| compound | system | method | remark | nuclear quadrupole coupling constant C_Q of ¹⁷O [MHz] |
|---|---|---|---|---|
| amorphous form of InGaZnO4 | O atom (bonded to 2 In and 2 Zn; 3.32 Å from the defect) at an O vacancy holding one H (charge -1; as H on metal; the missing O was bonded to 2 In and 1 Ga; nearest metals Ga at 2.1 Å, Ga at 2.3 Å, In at 2.6 Å, In at 2.8 Å and In at 3.5 Å) | HSE06 on r2SCAN geometries | such values missed their lab check; a learned potential made the glass; it may ionize in a larger cell; metals trap two of the electrons, and in HSE06 such forms are almost never as stable as charge +1 | -1.52 |